When Ti3ZrC2As2 (No. 156) is calculated with hybrid DFT (HSE06) (remark: doubtful: it includes the strain energy of another functional's geometry), the formation energy is -1.04 eV atom⁻¹.
We ran HSE12s+SOC on Rh3Zn2Sb (No. 164) and found that its DOS within ~0.2 eV of E_F is 0.343 states/eV per atom.
When Nb2W2CN3 (No. 25) (on the lattice of V2W2CN3) is calculated with DFT (r2SCAN), the bulk resistivity at room temperature is 33.8 micro-ohm cm.
When Nb2Sn (No. 65) is calculated with SG4, the average volume per atom is 18.5 Å³ per atom.
When KNa2P (No. 225) is calculated with HSE12 (remark: without LO-TO splitting), the highest phonon wavenumber at q = 0 (without LO–TO splitting) is 171 1/cm.
When ZnNbF6 (P312) (+1.6% biaxial strain in the (0001) plane) is calculated with DFT-PBEsol (remark: without LO-TO splitting), the highest phonon wavenumber at q = 0 (without LO–TO splitting) is 594 1/cm.
We ran DFT (r2SCAN) on Hf2Ti2N3 (Imm2) and found that its average volume per atom is 12.1 Å³ per atom.
We ran PBEsol+DMFT on NbRhPtZn (F222) and found that its calculated E_gap is 0.00 eV.
When CsAlTe2 (No. 15) is calculated with DFT (LDA), the average volume per atom is 37.8 Å³ per atom.
We ran MS-PBEl on V2PtGa (No. 123) and found that its DOS within ~0.2 eV of E_F is 0.947 states/eV per atom and its average v_F is 3.349 10⁵ m/s.
We ran DFT-PBEsol on TiRhCuGa (No. 216) and found that its average volume per atom is 13.6 Å³ per atom.
When LuScInF7 (No. 38) is calculated with r²SCAN+SOC, the average volume per atom is 15.3 Å³ per atom.
When CsK2BiF6 (R3) (at 6 GPa) is calculated with DFT (r2SCAN), the softest optical mode frequency at q = 0 (negative if unstable) is 77.37 1/cm, the direction-averaged optical dielectric constant is 2.401, the directionally averaged long-wavelength refractive index is 1.549 and the extraordinary minus ordinary refractive index is -0.021.
When Mn2CoSn3 (No. 65) is calculated with SevenNet-0 (machine-learned potential), the average volume per atom is 18.6 Å³ per atom.
When 1T-CrSe2 is calculated with DFT (LDA), the net magnetization is 0.70 μB per atom.
When Ti2HgI4 (C2/m) is calculated with DFT-PBEsol, the Θ_D (elastic) is 131.1 K.
We ran DFT-PBEsol on Li2MgGeSeS3 (No. 1) and found that its calculated E_gap is 2.57 eV.
When RbCO3 (No. 167) is calculated with HISS, the calculated E_gap is 0.00 eV.
When SrMg4Sc (No. 216) is calculated with AM05, the calculated E_gap is 0.00 eV.
When NaLiCdO2 (No. 156) (-1.5% biaxial strain in the (11-20) plane) is calculated with DFT-PBEsol, the softest optical mode frequency at q = 0 (negative if unstable) is 119.7 1/cm.
We ran DFT-PBEsol on Ga2Al2BP5 (No. 160) and found that its electron effective mass m* is 0.23 m₀.
We ran PET-OMAD-S (machine-learned potential) on FeB-type ZrSi and found that its G_VRH is 90.13 GPa, its VRH Young's modulus is 220.6 GPa, its ΔE relative to Cmcm is -1.44 meV/atom, its ν_H is 0.224, its longitudinal sound velocity v_l (polycrystalline) is 6.649 km s⁻¹ and its transverse elastic wave velocity in the polycrystal is 3.966 km s⁻¹.
We ran M08-HX on CsCd4As3 (No. 123) and found that its calculated E_gap is 2.72 eV.
When BaMnSi (No. 129) is calculated with rVV10, the net magnetization is 0.74 μB per atom.